DFT results

We ran r²SCAN-D4//PBE0-D3(BJ) on the gas-phase reaction BEtCl2 → BHCl2 + C2H4 (remark: not checked against measurements) and found that its reaction enthalpy at 298 K is 152.5 kJ mol⁻¹.
When wurtzite GaN alloyed with Sc at 33.3% of the cation sites ((0001) film, εxx = εyy = -2%, single SQS cell (Ga32Sc16N48)) is calculated with r²SCAN+rVV10, the density is 5.228 g/cm3, the effective IR-active phonon frequency for E ⊥ c is 558 1/cm and the effective polar phonon frequency along the c axis is 505 1/cm.
We ran LAK on Hf6NiSb2 in P-62m (r2SCAN structure) and found that its ρ₀λ product along a (constant mean free path approximation) is 119 ×10⁻¹⁶ Ω m², its (ρ₀λ)_c, constant mean free path is 6.90 ×10⁻¹⁶ Ω m² and its ρλ product (constant mean free path, from the direction-averaged conductivity) is 18.5 ×10⁻¹⁶ Ω m².
We ran harmonic transition-state theory on optB88-vdW//rev-vdW-DF2 on the conversion of adsorbed CH3C(CH2)CHC(CH3)CH2O and adsorbed oxygen into adsorbed CH3C(CH)CHC(CH3)CH2O and adsorbed OH on Ru(10-11) (remark: the same calculation in rev-vdW-DF2 missed its lab check on barriers) and found that its 200 °C forward rate constant per site at unit coverages, log10(k/s⁻¹) is 0.6, its 300 °C forward rate constant per site at unit coverages, log10(k/s⁻¹) is 2.8, its 400 °C forward rate constant per site at unit coverages, log10(k/s⁻¹) is 4.4 and its log10 of the site-normalized backward rate constant in s⁻¹ at unit coverages, 300 °C is 3.2.
We ran harmonic transition-state theory on optB88-vdW//rev-vdW-DF2 on the reaction HI* + O* → OH* + I* on Ni/Si-terminated NiSi(010) (axes b < a < c) (remark: the same calculation in rev-vdW-DF2 missed its lab check on barriers) and found that its log10 of the site-normalized backward rate constant in s⁻¹ at unit coverages, 300 °C is 3.4.
We ran PBEsol on r²SCAN geometries on gold diffusion via vacancies in tantalum heminitride (Ta2N) in P-31m (occupying the Ta lattice site, associated with a missing Ta atom) (remark: the same calculation in r2SCAN missed its lab check) and found that its diffusion activation energy at constant vacancy concentration is 3.42 eV.
We ran r²SCAN+rVV10 on the reaction Si-O + H2 → Si-H + H-O of one molecule with one Si-O bond in Si40O40N18C10H14 model of amorphous SiOCN with 11 at.% hydrogen (at one 1.68 Å bond picked for a low transition state, with the attacked Si bonded to 2 O, 1 N and 1 C, and the leaving O to 2 Si at an angle of 153° to the bond) (remark: this method missed its lab check on reaction energies; the glass is a bond-switching model) and found that its energy of the product minus that of the free molecule plus the empty glass is 0.45 eV.
We ran r²SCAN+rVV10 on H2O on OCH3-functionalized α-cristobalite SiO2(101) (4.9 OCH3 per nm²) (intact molecule, surface coverage 0.61 nm^-2) (remark: at best metastable, as a reacted form is lower in r2SCAN+rVV10) and found that its distortion energy of the surface on adsorption is 0.05 eV, its deformation energy of the adsorbate is 0.01 eV, its interaction energy of the deformed adsorbate and surface is -0.54 eV, its ΔEc,nl on adsorption (nonlocal dispersion term) is -0.11 eV, its ΔZPVE upon adsorption is 0.09 eV and its highest adsorbate harmonic frequency is 3785 1/cm.